Computed values

* NiSi in Pmmn, Au-for-Si substitution, substituted fraction x = 1/16: MACE-MPA-0 (machine-learned potential) (remark: doubtful) substitution energy 1.80 eV